cubic Co (Fm-3m, No. 225), adsorbed atomic Cl on the (111) surface, unreconstructed, B step (close-packed, triangular microfacet), vicinal (332), terrace width 11.3 Å, 1 Cl per 7.3 Å of step, Cl at the step bonded to 1 step-edge and 1 terrace Co by GGA-PBEsol (remark: not checked against measurements; on a coarse k-mesh; may be a saddle) → energy above the most favorable binding site at the step 0.54 eV
cubic Cu (Fm-3m, No. 225), adsorbed atomic Br on the (111) surface, unreconstructed, B step (close-packed, triangular microfacet), vicinal (332), terrace width 11.7 Å, 1 Br per 7.6 Å of step, Br at the step bonded to 1 step-edge and 1 terrace Cu by GGA-PBEsol (remark: not checked against measurements; on a coarse k-mesh; may be a saddle) → energy above the most favorable binding site at the step 0.31 eV